Computed values

Task: estimate the rigid-ion Morse (force field) result for MgSi2O5 (space group Cmcm) (remark: doubtful: it relaxed to a cell whose proportions differ from the given one's by over 8%).
Answer: V/N 10 A^3/atom